Computed values

bcc Fe by r²SCAN → net magnetic moment 2.65 μB per atom [experiment: saturation moment per atom 2.22 μB (ground state)]
scheelite-type ZrSiO4, Lu_Zr center, sublattice concentration 1/4 by GGA-PBEsol → net spin moment of the cell 0.964 μB, largest spin moment on one atom 0.084 μB
WSSe, Va_W^× center in a sheet, 36-atom supercell by AM05 (remark: doubtful) → ionization potential 5.46 eV
YSc2InN4(100) surface (I4/mmm, #139), 11.6 Å thick film by LDA (remark: doubtful: it includes the strain energy of another functional's geometry) → surface energy 1.24 J/m²
Pt2Pd3, (100) film, about 8 Å thick ({211} on the underlying cubic axes), with Ru for the outermost Pd by WC → net magnetic moment 0.36 μB per atom
ordered NaMgSb0.75P0.25 (Cm, #8), Va_Na^× center (site 4 of 4), 48-atom simulation cell, with respect to the elemental phases by r²SCAN → formation energy 1.85 eV
ordered In0.4Ga0.2Al0.4P0.4As0.6 (Pm, #6) by GGA-PBEsol → density 4.465 g/cm³, mean distance to the nearest neighbour 2.442 Å, lattice constant a 7.046 Å, lattice constant b 4.076 Å, lattice constant c 16.74 Å, β of the conventional cell 98.10 °
LaRu2P2 (I4/mmm), (101) surface, 3.8 Å film by GGA-PBEsol → mean distance to the nearest neighbour 2.409 Å, distance between the film's outermost nuclei 2.417 Å, shortest distance between two atoms 2.252 Å
PtNi5 (C2/m), (100) surface, 12.2 Å film by GGA-PBEsol → surface energy 2.46 J/m²
ordered MgSi0.5Ge0.5O3 (R3, #146) by PW91 → hole mass (harmonic mean over directions) 2.237 m_e
CuPt-ordered InGaP2 (R3m), (11-20) surface, 8.0 Å film by rSCAN → calculated band gap 1.62 eV [experiment: bulk Ga0.5In0.5P (CuPt-ordered, R3m): band gap 1.85 eV (298 K, ordered alloy, smallest gap observed)]
LiAu2 (P-3m1, #164), Li_i^× center, +1.2% equibiaxial strain in (0001) ∥ cubic {111}, supercell size: 27 atoms, μ at the Li-rich limit by PBE+D3(BJ) (remark: doubtful: it includes the strain energy of another functional's geometry) → formation energy 0.78 eV
ordered Ge0.5Si0.5O2(010) surface (Pc, #7), 7.1 Å thick film by GGA-PBE → mean distance to the nearest neighbour 1.635 Å, distance between the film's outermost nuclei 6.510 Å, shortest distance between two atoms 1.626 Å
WVSi4 (P-1, #2) by GGA-PBEsol → volume 13.0 Å³ per atom
In2AlN3 (P3m1, #156), C_N center (site 6 of 6), sublattice concentration 1/18 by GGA-PBEsol → calculated widest gap near the Fermi level 0.487 eV, calculated gap between filled and empty levels 0.000 eV
Ti2HfCN2 (Cm, #8), -1.5% biaxial strain in the (11-20) plane by GGA-PBEsol → density of states within about 0.4 eV of the Fermi level 0.327 states/eV per atom
Li2PdAl (F-43m), (110) surface, 4.3 Å film by GGA-PBE → work function 3.50 eV
ordered In0.25Ga0.5Al0.25Sb(11-20) surface (P3m1, #156), 11.0 Å thick film by PET-MAD-S 1.6+D3(BJ) (machine-learned potential) → surface energy 0.61 J/m²
ordered Hf0.5Ti0.5NbSi2 (R3m, #160), Va_Si^× center (next to 3 Hf and 3 Ti), 32-atom simulation cell, with respect to the elemental phases by GGA-PBEsol → formation energy 1.94 eV
ordered In0.6Ga0.2Al0.2As (Cm, #8) by PBE0 → calculated widest gap near the Fermi level 1.361 eV, calculated gap between filled and empty levels 1.361 eV
tetragonal TlInSe2, Sn_In center, sublattice concentration 1/8 by LDA → substitution energy 1.03 eV
SrBiS2F, nanosheet by rev-vdW-DF2 → ionization potential 5.37 eV
ZrOS (P3m1, #156), nanosheet, N = 2 layers by LDA (remark: doubtful) → ionization potential 3.56 eV
ordered SnS1.5Te0.5 (P3m1, #156), Sb_Te center, sublattice concentration 1/4 by optB88-vdW → density of states within about 0.4 eV of the Fermi level 0.293 states/eV per atom
La2Pt3Pd3 (P-4m2, #115) by LDA (remark: doubtful: the average over energy may be far from the value at the Fermi level itself, and can even change the other way) → density of states within about 0.4 eV of the Fermi level 0.379 states/eV per atom
ZrNbZn2 (Amm2), (010) surface, 6.3 Å film by GGA-PBE → density of states within about 0.2 eV of the Fermi level 1.084 states/eV per atom
W3S4Se2 (Cm, #8), nanosheet, N = 3 layers by PBE+D3(BJ) → mean distance to the nearest neighbour 2.435 Å, height between the outermost atoms 15.66 Å, mean spacing of the layers 6.171 Å
Mg2SnS4 (Pnma, #62), Na_Mg center (site 1 of 2), sublattice concentration 1/8 by GGA-PBE (remark: doubtful: the moment doesn't fit the electron count, so bands are partly filled on this k-mesh) → net spin moment of the cell 0.584 μB, largest spin moment on one atom 0.064 μB
Rb2K3Cl5 (C2/m), (010) surface, 8.0 Å film by PBE0@PBE → electron affinity 0.70 eV
TiMoS2Te2 (P3m1), Ga substituting for Ti, 1 in 4 by PBE+D3(BJ) → substitution energy 2.23 eV
Pd, Pd_i^× center, 27-atom simulation cell, with respect to the elemental phases by GGA-PBEsol (remark: doubtful) → formation energy 6.64 eV
Sn3ZnO4 (P-1, #2), Zn_Sn^× center (site 2 of 3), 32-atom supercell by PBE+D3(BJ) → mean outward shift of the defect site's first shell of neighbours 0.055 Å, largest shift of a host atom 0.117 Å